First-principles data

BaCa2WN4 (space group Pmn21) / r2SCAN+SOC / valence spin splitting 0.00 meV / valence spin splitting coefficient α 0.12 eV Å / conduction spin splitting 0.00 meV / conduction spin splitting coefficient α 0.06 eV Å